Simulation summary

| formula | system | functional | remark | result |
|---|---|---|---|---|
| N diffusion along the (11-24)[1-100] symmetric tilt grain boundary in hcp Ru | - | r2SCAN | this method missed its lab check | activation energy Q for diffusion parallel to [1-100], incl. any defect formation 1.63 eV; activation energy Q for diffusion parallel to [22-4-3], incl. any defect formation 1.33 eV; activation energy difference relative to bulk diffusion, along the easiest direction 0.32 eV; Qgb,min − Q_bulk + E_seg -1.48 eV |
| Ti diffusion along the Σ19 (331)[1-10] symmetric tilt grain boundary in fcc Al | - | r2SCAN | this method missed its lab check | activation energy Q for diffusion parallel to [1-10], incl. any defect formation 1.39 eV; activation energy Q for diffusion parallel to [11-6], incl. any defect formation 1.77 eV; activation energy difference relative to bulk diffusion, along the easiest direction -0.93 eV; Qgb,min − Q_bulk + E_seg -1.01 eV |
| germanium diffusion in the Cu lattice | - | PBEsol | the same calculation in r2SCAN missed its lab check | total activation energy for diffusion 1.88 eV |
| diffusion of Cu along the Σ9 (221)[1-10] symmetric tilt grain boundary of fcc Ir | - | RPBE | the same calculation in r2SCAN missed its lab check | activation energy Q for diffusion parallel to [1-10], incl. any defect formation 2.33 eV; activation energy Q for diffusion parallel to [11-4], incl. any defect formation 2.72 eV; activation energy difference relative to bulk diffusion, along the easiest direction -1.48 eV; Qgb,min − Q_bulk + E_seg -1.69 eV |
| S diffusion along the Σ5 (001) twist grain boundary in fcc Rh | - | r2SCAN | this method missed its lab check | activation energy Q for diffusion parallel to [310], incl. any defect formation 1.13 eV; activation energy Q for diffusion parallel to [-130], incl. any defect formation 1.11 eV; activation energy difference relative to bulk diffusion, along the easiest direction -1.06 eV; Qgb,min − Q_bulk + E_seg -2.41 eV |
| diffusion of P along the Ir(111)–α-quartz SiO2(0001) coincidence boundary, SiO2 being O-terminated | periodic interface cell with 13:4 surface cells, 13.9° between the lattices, SiO2 strain -0.4% × -0.4% | RPBE | the same calculation in r2SCAN missed its lab check; an idealized interface; metastable, as the host can rebuild around the defect | activation energy Q for diffusion parallel to [-101], incl. any defect formation 1.57 eV; activation energy Q for diffusion parallel to [1-21], incl. any defect formation 1.57 eV; activation energy difference relative to bulk diffusion, along the easiest direction -0.48 eV; Qgb,min − Q_bulk + E_seg -3.89 eV |
| fluorine diffusion in the Mo lattice | - | RPBE | the same calculation in r2SCAN missed its lab check | total activation energy for diffusion 0.71 eV |
| in-plane Ti diffusion at the Ir(111)/TiN(111) coincidence interface (N-terminated TiN) | periodic interface cell with 16:13 surface cells, 13.9° between the lattices, TiN strain 0.8% × 0.8% | PBEsol | the same calculation in r2SCAN missed its lab check; an idealized interface | activation energy Q for diffusion parallel to [-101], incl. any defect formation 2.50 eV; activation energy Q for diffusion parallel to [1-21], incl. any defect formation 2.50 eV; activation energy difference relative to bulk diffusion, along the easiest direction -2.30 eV; Qgb,min − Q_bulk + E_seg -4.14 eV |